Compound & Symmetry & Functional & Shear modulus [GPa] & Young's modulus [GPa] \\
\hline
Mo3ZnS4 & #1 & r²SCAN & 45 & 116 \\
MgIr2Sn2 & P-3m1 & r²SCAN & 60 & 157 \\
Dy2CrO6 & C2/c & r²SCAN & 39 & 105 \\
orthorhombic TiNiSi & Pnma & r²SCAN & 115 & 286 \\